formula  symmetry  theory  result  experiment
C4 Mo1 Sc2 Ta1  R-3m, No. 166  PBEsol  Allen–Dynes logarithmic average frequency 23.4 meV; clean-limit London penetration depth 84 nm; intrinsic coherence length ξ_0 22 nm; relative spread of the superconducting gap Δ_k across the Fermi surface 53 %; λ × mean-squared phonon energy 1337 meV²  -
Te2 Y1  P4/nmm, No. 129  PBEsol  resistivity of a square wire of width 8 nm at 300 K 45.0 μΩ cm  -
Cl6 Li2 Na1 Tl1  C2/m, No. 12  r2SCAN+rVV10  formation energy per atom -1.6 eV/atom  -
C2 Cl2 N2 S2 Ti1  P-1, No. 2  r2SCAN+D4  low-frequency dielectric constant 22  -
Ac1 Te2 Tl1  R-3m, No. 166  HSE06  computed band gap E_g 1.7 eV  -
lanthanum sulfobromide  Pmn21, No. 31  PBE  magnetization M 0.0 μ_B/atom  -
CsSbO(OH)4  P-1  HSE06  cell volume per atom 13 Å³/atom  -
Pb1 S17 Sn2 Zn17  P3m1, No. 156  r2SCAN  formation energy per atom -0.9 eV/atom  -
defect chalcopyrite mercury indium selenide  -  r2SCAN  crystal density 6.02 g/cm^3; energy above the lowest-energy combination of other phases -28 meV/atom; crystal binding energy relative to isolated atoms 2.79 eV/atom  density 6.3 g/cm³ (defect chalcopyrite)
Sr4SnW2O12  R-3  r2SCAN  cell volume per atom 13 Å³/atom  -
Cd1 Ga1 S4 Sb1  I-4, No. 82  DD-RSH-CAM with spin-orbit coupling  computed E_g^dir − E_g (DD-RSH-CAM) 0.33 eV  -
NiGa  P6/mmm  r2SCAN  crystal density 7.69 g/cm^3; crystal binding energy relative to isolated atoms 4.15 eV/atom; density of states at the Fermi energy 0.365 per eV per atom  -
I4 Nb10 O23  Cmm2, No. 35  r2SCAN+rVV10, at 0 K, by one route  P_sp 9.6 μC/cm²  -
beta-potassium bismuth disulfide  -  r2SCAN  computed E_P at the smallest direct gap 0.38 eV; computed optical absorption edge minus bandgap 0.57 eV  -
Ni2 P2 Sr1  I4/mmm, No. 139  r2SCAN  crystal density 5.28 g/cm^3; energy above the lowest-energy combination of other phases -1 meV/atom; crystal binding energy relative to isolated atoms 4.45 eV/atom; density of states at the Fermi energy 0.59 per eV per atom  -
Hf1 Sb1  P213, No. 198  r2SCAN  cell volume per atom 22 Å³/atom  -